ordered Mg0.5Cd0.25Zn0.25O (P-42m, no. 111) / r2SCAN+D3(BJ)-ATM / volume: 12.7 Å³/atom